{"compound": "α-cristobalite SiO₂(101) with OSiMe3 and OH coverages of 2.4 and 2.4 nm⁻²", "system": "surface Si atom (bonded to O and 2 C, and to Cl of the adsorbate; 1.3 Å below the adsorbate-free surface's top heavy atom) beside reacted Cl2 (split into CH3Cl (with CH3 from the slab, with no bond to the surface) and Cl (on Si)), θ = 0.61 nm⁻²", "method": "r2SCAN on r2SCAN+rVV10 geometries", "remark": "one of several forms of this termination; other products may be lower", "Si Bader charge (ground state) [e]": 2.93, "final-state Bader charge of Si, including the core-hole charge [e]": 2.32}
{"compound": "β-Si3N4", "space_group": "P63/m", "system": "interstitial Au, charge -1", "method": "r²SCAN", "average Bader charge of 3 Si atoms 2.6 Å from the defect center [e]": 3.03, "average Bader charge of 3 N atoms 2.6 Å from the defect center [e]": -2.28, "average Bader charge of 6 N atoms 2.9 Å from the defect center [e]": -2.30, "average Bader charge of 3 Si atoms 3.1 Å from the defect center [e]": 3.07, "Bader effective charge of an individual Si atom at a distance of 4.0 Å from the defect center [e]": 3.08, "average Bader charge of 3 N atoms 4.4 Å from the defect center [e]": -2.30}
{"compound": "silicon (100) surface (2×1) whose dimers each carry one hydrogen atom and one OH group, with all the groups on the same side of the row", "system": "surface Si atom (bonded to O and 2 Si, and to O of the adsorbate; 1.4 Å below the adsorbate-free surface's top heavy atom) beside reacted hexafluoroacetylacetone (enol) (inserted into a surface Si-Si bond), θ = 0.85 nm⁻²", "method": "r2SCAN on r2SCAN+rVV10 geometries", "remark": "other products may be lower", "Si Bader charge (ground state) [e]": 1.63, "final-state Bader charge of Si, including the core-hole charge [e]": 0.85}
{"compound": "4H-SiC", "system": "Hᵢ–N_C pair, 4H polytype, charge 0, on the C site with 4 Si at 1.89 Å, atom: Si with 1 H at 1.66 Å, 3 C at 1.89 to 1.96 Å and 1 N at 1.93 Å, 1.7 Å from the defect", "method": "r²SCAN", "net Bader charge on Si in the ground state [e]": 2.76, "change in Si Bader charge relative to the perfect crystal [e]": 0.03}